Computed values

dimerized Ge(100) (2×1) with a single Cl chemisorbed on every dimer atom, recoil ejection of GeCl from the surface, kick along the outward normal to the group GeCl as a whole, which has 3 Ge-Ge bonds to the surface and whose Ge lies 2.03 Å below the highest atom, 1.28 nm² cell at 0 K, one trajectory after a recoil of 6.496 eV | r2SCAN molecular dynamics | rise of the GeCl (at 15.89 fs): 0.530 Å | rise of the GeCl (at 32.88 fs): 1.03 Å | rise of the GeCl (at 52.23 fs): 1.50 Å | rise of the GeCl (at 79.9 fs): 2.07 Å | rise of the GeCl (at 106.51 fs): 2.57 Å | rise of the GeCl (at 133.06 fs): 3.00 Å